First-principles data

L10 TiGa in P4/mmm by HSE06 => average DOS within approximately ±0.2 eV of the Fermi level 0.463 states/eV per atom, Fermi-surface average of v_F 6.096 10⁵ m/s
In₂Ni in Fm-3m by HISS => average DOS within approximately ±0.2 eV of the Fermi level 0.323 states/eV per atom, Fermi-surface average of v_F 13.40 10⁵ m/s, Voigt–Reuss–Hill shear modulus 40.79 GPa, Young's modulus (Voigt–Reuss–Hill average) 107.2 GPa, elastic stiffness coefficient c11 160.2 GPa, elastic stiffness coefficient c12 64.40 GPa